Mo(110), with half a layer of O in threefold hollows (2×1), surface Mo atom (bonded to O and 10 Mo, and to F of the adsorbate; 1.1 Å below the adsorbate-free surface's top heavy atom) beside intact adsorbed HfF4, coverage 0.89 per nm²; PBEsol ΔSCF on r2SCAN+rVV10 geometries (remark: its lab check passed, but had no case like this); Mo 3d5/2 binding energy (referenced to the Fermi level, calibrated to one measured line) 228.10 eV; XPS chemical shift of Mo 3d5/2 from the substrate component 0.20 eV